Computed values

[HSE06 ΔSCF on r2SCAN+rVV10 geometries] clean (-111) face of HfO2 in the monoclinic phase, O atom (in ClMoO2; bonded to Mo, and to Hf of the surface; O-Mo 1.76 Å, O-surface Hf 2.29 Å) of the adsorbed product of the step MoO2Cl2 → MoO2Cl* + Cl*, surface concentration Γ = 0.76 nm⁻² (remark: its lab check passed, but had no case like this; the product may have lower forms): BE(O 1s) relative to E_vac of the surface prior to adsorption (single-line experimental calibration) = 536.61 eV, O 1s CLS relative to the substrate component = 1.12 eV
[B2GP-PLYP-D3(BJ)//ωB97X-D3(BJ)] the gas-phase dissociative ionization e⁻ + HfCp2(OH)2 → HfCp2(OH)⁺ + OH + 2 e⁻ (remark: not checked against measurements): thermochemical onset at 0 K = 10.33 eV
[r2SCAN meta-GGA] MoSi2 (space group I4/mmm), C11b structure, in shear on (001) along [100], other stresses relaxed: d(Si–Si) (most elongated Si–Si bond, shear strain γ = 17.5%) = 2.847 angstrom, d(Si–Si) (most elongated Si–Si bond, shear strain γ = 21%) = 2.909 angstrom, d(Si–Si) (most elongated Si–Si bond, shear strain γ = 23.2%) = 2.995 angstrom, d(Si–Si) (most elongated Si–Si bond, shear strain γ = 23.9%) = 3.024 angstrom, d(Si–Si) (most elongated Si–Si bond, shear strain γ = 24.5%) = 3.056 angstrom, d(Si–Si) (most elongated Si–Si bond, shear strain γ = 25.4%) = 3.104 angstrom
[r2SCAN+SOC + Boltzmann transport with a constant mean free path] NaZnSb (space group P4/nmm, No. 129), r²SCAN geometry (remark: the same calculation in r2SCAN missed its lab check; its Fermi surface is small, so slight doping could change this greatly; it has a gap, or nearly one, in some functional, so may be no metal; so anisotropic that a polycrystal's value can lie far from the mean): apparent carrier density 1/(e·abs(⟨R_H⟩)) at 295 K = 0.0554 ×10²² cm⁻³, Hall mobility at 295 K divided by the mean free path in nm = 7.14 cm2/V·s